Simulation summary

Q: What does HSE give for Fe on Ga's site with added H near the interface of SiO2 on the polar faces of GaN (3.2 Å into the GaN from interface 1, the Ga face, (0001), of GaN against SiO2) (remark: one site in one model; its depth differs with its charge; this method missed its lab check)?
A: The isotropic Fe-57 hyperfine coupling of the atom with the most spin (charge state 0) is -23.8 MHz.

Q: What does HSE give for iron on the gallium site with added hydrogen near the interface of a-HfO₂ on a-InGaZnO₄ (in the amorphous InGaZnO₄, 2.9 Å away from interface 1) (remark: one site in one model; this method missed its lab check)?
A: The isotropic Fe-57 hyperfine coupling of the atom with the most spin (charge state +1) is -22.1 MHz.